Simulation summary

[RPBE//rev-vdW-DF2] the reaction cyclo[C(CH2CH3)(SiH2)CHCHCHCH]* → cyclo[C(CH2CH3)(SiH)CHCHCHCH]* + H* on Ni/Si-terminated NiSi(010) (axes b < a < c) (remark: not checked against measurements): Δ_rE for separately adsorbed species = -0.27 eV
[PBEsol + dilute-defect thermodynamics] Rh2Si (space group Pnma), 0.2 atomic percent excess silicon (remark: the same calculation in r2SCAN missed its lab check on diffusion in compounds): E_a^eff (V_Rh, a axis, 300 °C), formation + migration = 2.36 eV, E_a^eff (V_Si, a axis, 300 °C), formation + migration = 6.25 eV, E_a = E_f + E_m for diffusion along [100] mediated by Si antisite-vacancy pairs at 300 °C, effective value = 1.76 eV, Q_eff (E_f + E_m) for diffusion via Rh interstitials, ∥ a, 300 °C = 5.73 eV, Q_eff (E_f + E_m) for diffusion via Si interstitials, ∥ a, 300 °C = 2.94 eV
[PBEsol ΔSCF on r2SCAN+rVV10 geometries] β-Si3N4(0001) with 6.0 NH2 and 6.0 NH per nm², N atom (in C3H12HfN3; bonded to 2 C and Hf) of the adsorbed product of the step N-Hf(NH2)(NEtMe)2* + NH3 → N-Hf(NH2)2(NEtMe)* + HNEtMe (earlier: Hf(NEtMe)4 binds at N-H and loses NEtMe as HNEtMe, then NH3 replaces the grafted group's NEtMe with NH2, releasing HNEtMe), coverage 0.67 per nm² (remark: its lab check passed, but had no case like this; the product may have lower forms): N 1s core ionization energy (relative to the vacuum level of the surface with no adsorbate, calibrated using one experimental peak) = 401.63 eV, nitrogen 1s core-electron binding energy shift (ΔCEBE) from the same level in the substrate = 1.07 eV
[ωB97X-D3(BJ)] gaseous SnH2Cl⁺, singlet, cation of: chlorodihydridotin: harmonic vibrational wavenumber (mode 1 of 6, in increasing order) = 458 1/cm, harmonic vibrational wavenumber (mode 2 of 6, in increasing order) = 459 1/cm, harmonic vibrational wavenumber (mode 3 of 6, in increasing order) = 576 1/cm, harmonic vibrational wavenumber (mode 4 of 6, in increasing order) = 656 1/cm, harmonic vibrational wavenumber (mode 5 of 6, in increasing order) = 2067 1/cm, harmonic vibrational wavenumber (mode 6 of 6, in increasing order) = 2106 1/cm
[ωB97M-V without VV10//ωB97X-D3(BJ)] gaseous In(hmds), name: (bis(trimethylsilyl)amido)indium: permanent dipole moment = 0.86 D
[r2SCAN] amorphous indium-gallium oxide (1:1 In:Ga), O atom (bonded to 1 In and 2 Ga; 2.64 Å from the defect) at an O vacancy holding one H (charge -1; as H on metal; the missing O was bonded to 3 In and 1 Ga; nearest metals In at 2.0 Å, Ga at 2.1 Å, In at 2.2 Å, In at 2.4 Å and Ga at 3.2 Å) (remark: not checked against measurements; a learned potential made the glass; it may ionize in a larger cell; metals trap two of the electrons, and in HSE06 such forms are almost never as stable as charge +1; without the cell's charged background, about 0.2 eV higher per unit of positive charge; with the core hole its sign may differ): O 1s binding energy shift in the initial-state approximation, relative to the O mean in the pristine film = -0.10 eV, O 1s BE shift (initial state only, same atom, defective minus pristine) = -0.08 eV
[PBE0-D3(BJ)//ωB97X-D3(BJ)] gas-phase dissociation HfCl3(OSiMe3) → HfCl2(OSiMe3) + Cl (remark: not checked against measurements): bond dissociation energy D_0 = 5.27 eV
[scalar-relativistic Hartree-Fock] neutral Mn atom interacting with a neutral Hg atom in vacuum, lowest-energy state found, with respect to the isolated atoms (remark: not checked against measurements): V(r = 0.7 Å) = 767.8 eV, V(r = 0.8 Å) = 449.5 eV, V(r = 0.9 Å) = 276.7 eV, V(r = 1 Å) = 177.6 eV, V(r = 1.1 Å) = 118.5 eV, V(r = 1.2 Å) = 82.11 eV
[RPBE ΔSCF on r2SCAN+rVV10 geometries] Ir(111), with a quarter layer of O in fcc hollows (2×2), surface O atom (bonded to Ir, and to C and Al of the adsorbate; 0.9 Å above the adsorbate-free surface's top heavy atom) beside reacted AlMe2Cl (split into CH3AlCl (on Ir and O) and CH3 (on O)), coverage 0.98 per nm² (remark: its lab check passed, but had no case like this; other products may be lower): O 1s core-level binding energy relative to E_F (calibrated against one experimental peak) = 531.20 eV
[r2SCAN] TiN(001)/a-HfO2/a-SiO2/TiN(001) with 1.7 nm⁻² of excess O, O atom (bonded to 2 Si at 1.60 to 1.63 Å with an angle of 148°; 4.4 Å into the amorphous SiO2 from the electrode's outer plane) in a stack (remark: one small model of the interface): Bader charge on O in the ground state = -1.68 e, number of extra electrons on the core-ionised atom in bands within approximately 1 eV of the Fermi level = 0.00
[ωB97M-V//ωB97X-D3(BJ)] gaseous GaHF2, name: difluorohydridogallium: ionization energy without geometry relaxation = 13.31 eV
[PBEsol] L21 MgNi2Sn: a = 6.092 Å; vs lab value: a = 6.109 Å (Cu2AlMn type (L21))
[HSE06] vacant O site in a stack of non-crystalline Al2O3 between TaN(001) contacts with 4.8×10¹⁴ more O atoms per cm², in a-Al2O3, 3.7 Å from the outermost atomic plane of the electrode at interface 2, coordinated by 3 Al, 8.0×10¹³ cm⁻² (remark: one site in one model; includes a wider rearrangement of the stack; another form of the defect shifts it differently; only its sign was checked against measurements): change in n-type Schottky barrier height, ΔSBH_n (positive with rising EWF) = -0.46 eV
[PBEsol on rescaled r2SCAN geometries] CW (space group P-6m2), H at an interstitial site, lowest-energy site, H coordinated by 3 W and 6 C, relative to gas-phase H2 (remark: not checked against measurements): solution energy E_sol excluding zero-point energy = 0.56 eV, ΔE_sol (with r2SCAN ZPE correction) = 0.72 eV
[CCSD(T)//ωB97X-D3(BJ)] I⁻ formation from gaseous RuI4 by electron-induced ion-pair dissociation, leaving RuI3⁺ (remark: not checked against measurements; a ground state's spin is unsure): reaction threshold energy from thermochemistry at 0 K = 7.20 eV
[rev-vdW-DF2//r2SCAN+rVV10] pristine TiN(100), reaction RuCp2 → C10H9Ru* + H* (by C-H scission, with the H going to the surface's N; RuCp2 = bis(cyclopentadienyl)ruthenium) at a full inhibitor layer of pyridine (bound by pyridine → C5H4N* + ½ H2; 4.5 per nm²), less one molecule per cell,, surface cell area 1.78 nm² (remark: not checked against measurements; a higher saddle may lie on the way; an unconfirmed saddle; other bonds change too; the inhibitors move aside, over an unknown barrier): energy of the transition state with respect to the separated reactants = 1.77 eV, activation energy E_a referenced to the adsorbed state = 2.27 eV, TS energy on the inhibited surface relative to that on the uninhibited surface, each at its best site = 1.35 eV
[PBEsol on r2SCAN geometries] Si2Ti (space group Fddd), interstitial Co diffusion, lattice parameters a < b < c (remark: not checked against measurements): migration energy for three-dimensional diffusion = 2.02 eV, highest saddle-point energy along the Co diffusion path relative to bulk Co = 2.72 eV
[r2SCAN+rVV10] initially bare MgO(100), after adsorbing 8.5 HCl per nm², 1.41 nm² cell (remark: a rebuilt layer, which a real surface needn't reach): Bader charge before modification (mean), lifted surface Mg bonded to 4 added Cl = 1.74 e, ⟨q_Bader⟩ after modification, lifted surface Mg bonded to 4 added Cl = 1.73 e
[r2SCAN+rVV10] ordinary-density a-SiO2 constructed with a bond-switching algorithm, reaction Si-O + NH3 → Si-NH2 + H-O of one molecule with one Si-O bond, precursor state, intact molecule beside a representative 1.61 Å bond in a 132° Si–O–Si bridge, target Si bound to 4 O, departing O to 2 Si (remark: the glass is a bond-switching model): Si···O separation of the attacked centre and the leaving atom = 1.61 Å, r(Si_attacked–N_molecule) = 3.51 Å, internuclear distance r from the transferred H to the N of the attacking molecule = 1.02 Å, O(leaving)–H(transferred) distance = 3.98 Å
[B3LYP-D4/C-PCM with no outer waters] [Ti(NO3)(OH)(H2O)4]2+ in water, pentagonal bipyramidal, singlet, ligand bound by 2 O; ligand, in any protonation state: nitrate: minimum Ti–O_ligand bond length = 2.128 Å, longest bond length from Ti to the ligand's O = 2.134 Å, bond length R(Ti–OH) = 1.717 Å, shortest Ti–O(aqua) bond length = 2.079 Å, largest Ti–O_w bond distance = 2.092 Å
[PBE0-D3(BJ)//ωB97X-D3(BJ)] gas-phase dissociative ionization e⁻ + iPr-fmd → (CH3)2CHNCHN⁺ (rearranged) + iPr + 2 e⁻, parent molecule: the neutral radical of the N,N'-diisopropylformamidinato ligand (remark: not checked against measurements): reaction threshold energy from thermochemistry at 0 K = 9.50 eV
[r2SCAN ΔSCF on r2SCAN+rVV10 geometries] bare, distorted (100) surface of cubic TaN, C atom (in C3H5O2; bonded to 2 H and 2 C) of reacted EtCOOH (split into C3H5O2 (on Ta) and H (on Ta)), surface concentration Γ = 0.65 nm⁻² (remark: its lab check passed, but had no case like this; the thin slab distorts; the surface is metastable, as it has a lower form; the slab is probably too thin, so it may be 0.4 eV off; other products may be lower; the hole is probably overscreened in this small cell): C 1s core-level binding energy relative to E_F (calibrated against one experimental peak) = 286.39 eV
[r2SCAN] an O vacancy with added N near the interface of amorphous SiO2 on amorphous InGaZnO4 (model 2), 0.5 Å into the amorphous InGaZnO4 from interface 2 (remark: one site in one model; the glass itself may hold the carrier; includes a wider rearrangement of the stack; the same calculation in HSE06 missed its lab check): thermodynamic transition level ε(+2/-1) relative to the valence band maximum of amorphous InGaZnO4 = 0.64 eV
[r2SCAN on r2SCAN+rVV10 geometries] free-standing (111) slab of polar orthorhombic (Pca21) HfO2 with 5 cation layers, c as the polar axis, uptake of 3 NH3 per surface in a 45 Å² cell (remark: not checked against measurements; includes the effect of the field from its faces' net charge): slab energy in excess of the bulk crystal and free NH3 at 0 K, divided by the total area of both surfaces = 0.488 J/m², energy with respect to the bulk monoclinic (P21/c) phase and isolated NH3 at 0 K = 198.5 meV per cation, ΔE_ads per NH3 vs. the bare slab (exothermic if negative) = -0.947 eV
[ωB97M-V//ωB97X-D3(BJ)] gaseous Mo(CO)2(NO), name: dicarbonyl(nitrosyl)molybdenum: Mo 4d weight in the hole orbital created by vertical ionization = 36 %, O 2p weight in the hole orbital created by vertical ionization = 19 %, N 2p weight in the hole orbital created by vertical ionization = 16 %, C 2p weight in the hole orbital created by vertical ionization = 15 %, fraction of the vertically ionized orbital outside the occupied free-atom shells = 7 %, root-mean-square (RMS) radius of the orbital from which the electron is removed in vertical ionization = 2.0 Å
[ωB97X-D3(BJ)] gaseous BCl(NEtMe)⁺, singlet, cation of: chloro(ethylmethylamido)boron: zero point energy (ZPE) = 3.188 eV
[r2SCAN+rVV10] perovskite SrTiO3 with 2 Ta substituting for Ti and 1 Sr vacancy per 4 formula units, lowest-energy configuration found, zero stress, space group C2, pseudocubic axes with a ≤ b ≤ c (remark: not checked against measurements; its symmetry isn't settled; omits the quantum motion that keeps real SrTiO3 non-polar; includes local shifts around the defects): average polar displacement of Ti along a = 0.000 Å, average polar shift of Ti in the b direction = 0.027 Å, average polar displacement of Ti along c = 0.000 Å
[optB88-vdW//rev-vdW-DF2] CH3NCH* -> CH3NC* + H* on RhSi(011) with the MnP structure, Si-terminated, in the b < a < c setting (remark: not checked against measurements): Δ_rE for separately adsorbed species = 0.57 eV
[LDA] scandium-doped wurtzite GaN (41.7% of cation sites), (0001) film, biaxial strain ε = 0%, one quasi-random cation arrangement in a Ga28Sc20N48 cell (remark: the same calculation in r2SCAN+rVV10 missed its lab check): ε_∞ perpendicular to c = 6.25, electronic dielectric constant along [0001] = 6.49
[HISS] amorphous gallium zinc oxide (5:1 Ga:Zn) with one O replaced by Cl, at an O position whose bonds measured 1.90 and 1.92 Å to Ga and 2.01 and 2.12 Å to Zn before the defect was created (remark: a learned potential made the glass; not checked against measurements; one site in one model): (+1/−1) transition level below the conduction band = 0.26 eV
[harmonic transition-state theory on rev-vdW-DF2] SiH2I* → SiH2* + I* on the Si-terminated TaSi2(10-12) surface (remark: this method missed its lab check on barriers): log₁₀ of the forward rate constant k_f (s⁻¹) at 200 °C = 10.6, log₁₀ of the forward rate constant k_f (s⁻¹) at 300 °C = 10.9, log₁₀ of the forward rate constant k_f (s⁻¹) at 400 °C = 11.2
[HSE06 on r2SCAN geometries] a-InGaZnO4 model prepared by cooling at 3 K/ps, O atom (bonded to 2 In, 1 Ga and 1 Zn at 1.98 to 2.16 Å), quenched sample no. 1, free of defects (remark: such values missed their lab check; a learned potential made the glass): electric quadrupole coupling constant C_Q of the O-17 nucleus = 1.34 MHz